Task: estimate the r2SCAN result for a (100) film of MoFePtNi intermetallic (about 7 Å thick, with Mn for the outermost Fe) (remark: doubtful).
Answer: electron work function 4.5 eV